Computed values

Formula & Space group & System & Theory & Remark & Result \\
\hline
α-quartz silicon(IV) oxide & P3221 & pair made of F substituting for O and C substituting for Si, charge +1, C1 symmetry, local vibrational mode: the 3rd highest of 4, mostly of atoms other than the defect's C and F & r2SCAN & its lab check passed, but had no case like this; may lie within the host's longitudinal optical band & harmonic wavenumber ν̃ 1244 cm⁻¹ \\
bare Si(001)-2×1 & - & band of the Si-H stretch of SiH bonded to three Si (one mode per cell) at the reacting site after the step Si2H6(g) → Si2H5* + H* (at neighbouring atoms of two dimers in one row (bare Si and bare Ge)), 2.4 nm² cell & PBEsol & the product may have lower forms & band position (harmonic approximation) 2077 cm⁻¹ \\
zinc-blende InP & F-43m & Si on In's site next to a vacancy of In, charge -2, Cs symmetry, local vibrational mode: the 3rd highest of 6 found about its light atoms & r2SCAN & further local modes may be missing & harmonic wavenumber ν̃ 387 cm⁻¹; ω_harm (64-site cell, 1 k-point) 390 cm⁻¹; harmonic wavenumber for ²⁸Si → ³⁰Si isotopic substitution at the Si atom of the defect 379 cm⁻¹ \\
tetragonal rutile tin(IV) oxide & - & pair made of a H interstitial and a Sn-site vacancy, charge -3, C1 but nearly Cs symmetry, local vibrational mode: the 2nd highest of 3 found about its light atoms, a bend or wag of H across its bond to O & PBEsol at r²SCAN's lattice & further local modes may be missing & harmonic wavenumber ν̃ 1048 cm⁻¹ \\